At the r²SCAN level, Ta3C2 [R-3m] shows a ΔH<sub>f</sub> of -0.71 eV/atom. At the r2SCAN+rVV10 level, Rb<sub>2</sub>O(100) [Fm-3m]/Ca<sub>3</sub>BiN(110) [Pm-3m], lattice match 3 shows a work of separation W<sub>sep</sub> of 1.07 J/m², a shortest nearest-neighbor distance across the interface of 2.16 Å and an interfacial dipole shift of -1.68 eV. According to r2SCAN+rVV10, Ti<sub>3</sub>O(0001) [P-31c]/AlSb(111)A [F-43m], lattice match 2 has a shortest nearest-neighbor distance across the interface of 2.67 Å and an interfacial dipole shift of 1.10 eV. At the r²SCAN level, Ni<sub>9</sub>Ge<sub>2</sub>Si [#164] shows a compression modulus of 224 GPa. According to r2SCAN+rVV10, P63/mmc BN(0001) on Cmc21 Si2N2O(010) has a work of separation W<sub>sep</sub> of 0.405 J/m², a shortest nearest-neighbor distance across the interface of 1.64 Å and an interfacial dipole shift of -0.543 eV. At the r2SCAN+rVV10 level, NaBr(110) [Fm-3m]/InVO<sub>4</sub>(011) [Cmcm], lattice match 2 shows a work of separation W<sub>sep</sub> of 0.600 J/m², a shortest nearest-neighbor distance across the interface of 2.19 Å and an interfacial dipole shift of -1.79 eV. According to r²SCAN, Ti<sub>2</sub>Ge [#140] has a ΔH<sub>f</sub> of -0.61 eV/atom. At the r2SCAN+rVV10 level, bilayer MoCu<sub>2</sub>Se<sub>4</sub> shows an out-of-plane interlayer force constant per unit area of 56.4 GPa/nm, a shear stiffness K<sub>s</sub> of 22.9 GPa/nm and a spacing between the closest atomic planes of the two layers of 2.57 Å. At the r²SCAN level, Ca<sub>4</sub>Ge<sub>3</sub>Si [#25] shows a compression modulus of 53 GPa. At the r2SCAN+rVV10 level, P42/mnm TiO2(101) on Pnma LaGaO3(110) shows a work of separation W<sub>sep</sub> of 1.93 J/m², a shortest nearest-neighbor distance across the interface of 1.88 Å and an interfacial dipole shift of 1.09 eV. At the r2SCAN+rVV10 with HSE06 band edges level, a ZnV<sub>2</sub>O<sub>6</sub>(10-1) [C2/m]/BaAl<sub>2</sub>Te<sub>4</sub>(100) [P4/nbm] stack shows a valence band lineup (ZnV<sub>2</sub>O<sub>6</sub> measured from BaAl<sub>2</sub>Te<sub>4</sub>) of -3.09 eV and a conduction band lineup (ZnV<sub>2</sub>O<sub>6</sub> measured from BaAl<sub>2</sub>Te<sub>4</sub>) of -1.52 eV. According to r²SCAN, the ZrSi/Si(001) metal-semiconductor junction has an interfacial energy γ of 1.62 J/m². At the r2SCAN+rVV10 level, Ag(111) [Fm-3m]/Li<sub>2</sub>Te(111) [Fm-3m] (remark: this method failed a lab check: work of separation) shows a work of separation W<sub>sep</sub> of 0.651 J/m². According to r²SCAN, the interface between AuBa and a-SiO<sub>2</sub> (remark: a learned potential made the glass) has an effective gate work function φ<sub>m</sub>,eff of 2.91 eV, an electrode work function (WF) after interface cleavage of 2.31 eV and a W<sub>sep</sub> (unrelaxed) of 1.99 J/m². At the r2SCAN+rVV10 level, P-3m1 Ag2F(10-10) on P-43m Cu3TaS4(110) (remark: this method failed a lab check: work of separation) shows a work of separation W<sub>sep</sub> of 1.08 J/m². According to r²SCAN, BeGa<sub>2</sub>SnP<sub>4</sub> [#82] has an ε<sub>misfit</sub> on Si(001) (best match with symmetry retained) of 0.1 %, a minimum matching area on Si(001) within 2% lattice mismatch of 30 Å², a lattice mismatch strain with Si(001) for the best simple match that retains symmetry of 0.1 % and a strain ε at the optimal simple lattice match with Si(001) of 0.1 %. At the r2SCAN+rVV10 level, an Ag(001)/rock salt-type TiN(110) stack shows a work of separation W<sub>sep</sub> of 1.93 J/m², a W<sub>ad</sub> (capped at 2γ_metal) of 1.93 J/m², a contact angle (CA) of 60.6 degrees and a vertical distance across the interface of 2.35 Å. According to HSE06 + spin-orbit coupling, the interface of In<sub>0.5625</sub>Ga<sub>0.4375</sub>As with In<sub>0.4375</sub>Al<sub>0.4375</sub>Ga<sub>0.125</sub>As<sub>0.875</sub>P<sub>0.125</sub> grown on InP(001) has a conduction band lineup (In<sub>0.4375</sub>Al<sub>0.4375</sub>Ga<sub>0.125</sub>As<sub>0.875</sub>P<sub>0.125</sub> measured from In<sub>0.5625</sub>Ga<sub>0.4375</sub>As) of 0.507 eV, a valence band lineup (In<sub>0.5625</sub>Ga<sub>0.4375</sub>As measured from In<sub>0.4375</sub>Al<sub>0.4375</sub>Ga<sub>0.125</sub>As<sub>0.875</sub>P<sub>0.125</sub>) of 0.279 eV, a calculated E<sub>g</sub>(In<sub>0.5625</sub>Ga<sub>0.4375</sub>As) of 0.601 eV and a calculated E<sub>g</sub>(In<sub>0.4375</sub>Al<sub>0.4375</sub>Ga<sub>0.125</sub>As<sub>0.875</sub>P<sub>0.125</sub>) of 1.39 eV. At the r2SCAN+rVV10 with HSE06 band edges level, a ZrS<sub>3</sub>(001) [P2<sub>1</sub>/m]/Ba<sub>2</sub>ZrS<sub>4</sub>(001) [I4/mmm] stack shows a valence band lineup (ZrS<sub>3</sub> measured from Ba<sub>2</sub>ZrS<sub>4</sub>) of -1.26 eV and a conduction band lineup (ZrS<sub>3</sub> measured from Ba<sub>2</sub>ZrS<sub>4</sub>) of -0.651 eV. At the r2SCAN+rVV10 level, Pt(111) [Fm-3m]/CaWO<sub>4</sub>(101) [I4<sub>1</sub>/a] (remark: this method failed a lab check: work of separation) shows a work of separation W<sub>sep</sub> of 0.798 J/m². According to r2SCAN+rVV10, BaMg<sub>2</sub>Bi<sub>2</sub>(10-11) [P-3m1]/CuBSe<sub>2</sub>(110) [I-42d] has a work of separation W<sub>sep</sub> of 0.354 J/m², a shortest nearest-neighbor distance across the interface of 2.76 Å and an interfacial dipole shift of -0.298 eV. According to r2SCAN+rVV10, V<sub>8</sub>N(110) [P4<sub>2</sub>/mnm]/K<sub>3</sub>Bi(10-11) [P6<sub>3</sub>/mmc] (remark: this method failed a lab check: work of separation) has a work of separation W<sub>sep</sub> of 1.17 J/m². At the r2SCAN+rVV10 level, TiGe<sub>2</sub>(010) [Fddd]/Ba<sub>3</sub>As<sub>2</sub>O<sub>8</sub>(0001) [R-3m] (remark: this method failed a lab check: work of separation) shows a work of separation W<sub>sep</sub> of 0.308 J/m². At the r²SCAN level, W<sub>7</sub>ReC<sub>8</sub> [#187] shows a magnetic moment per atom of 0.00 μB per atom. At the r2SCAN+rVV10 level, Nb<sub>4</sub>AlC<sub>3</sub>(0001) [P6<sub>3</sub>/mmc]/AlN(0001)A [P6<sub>3</sub>mc] shows a shortest nearest-neighbor distance across the interface of 2.07 Å and an interfacial dipole shift of -0.467 eV. According to r2SCAN+rVV10 with HSE06 band edges, Fm-3m NaBr(100) on I-42m Cu2HgSiTe4(001) has a valence band lineup (NaBr measured from Cu<sub>2</sub>HgSiTe<sub>4</sub>) of -2.72 eV and a conduction band lineup (NaBr measured from Cu<sub>2</sub>HgSiTe<sub>4</sub>) of 1.93 eV. At the r2SCAN+rVV10 level, Fm-3m SrO(100) on Pnma Cd2GeAs4(001) shows a work of separation W<sub>sep</sub> of 0.355 J/m², a shortest nearest-neighbor distance across the interface of 3.39 Å and an interfacial dipole shift of -0.638 eV. According to r2SCAN+rVV10 with HSE06 band edges, a MgF<sub>2</sub>(100) [P4<sub>2</sub>/mnm]/Sr<sub>3</sub>V<sub>2</sub>O<sub>8</sub>(01-12) [R-3m] stack has a valence band lineup (MgF<sub>2</sub> measured from Sr<sub>3</sub>V<sub>2</sub>O<sub>8</sub>) of -3.28 eV and a conduction band lineup (MgF<sub>2</sub> measured from Sr<sub>3</sub>V<sub>2</sub>O<sub>8</sub>) of 1.11 eV. According to r2SCAN+rVV10, TiN(100) [Fm-3m]/TiSi<sub>2</sub>(021) [Cmcm] has a work of separation W<sub>sep</sub> of 1.50 J/m², a shortest nearest-neighbor distance across the interface of 1.87 Å and a contact potential difference of -2.01 eV. According to r²SCAN, Sr<sub>2</sub>Cd<sub>2</sub>SbAsF<sub>2</sub> [#51] has a shear modulus G of 25 GPa and a modulus of elasticity in tension of 63 GPa. According to r2SCAN+rVV10, CaF<sub>2</sub>(111) [Fm-3m]/SnSe<sub>2</sub>(0001) [P-3m1] has a work of separation W<sub>sep</sub> of 0.305 J/m², a shortest nearest-neighbor distance across the interface of 3.35 Å and an interfacial dipole shift of 0.233 eV. At the r2SCAN+rVV10 with HSE06 band edges level, P63/mmc Ti(0001) on P-3m1 CaI2(0001), fit 2 (remark: this method failed a lab check: a barrier's change between two metals on one substrate) shows a Φ<sub>Bn</sub> of 0.939 eV and a Φ<sub>Bp</sub> of 3.34 eV.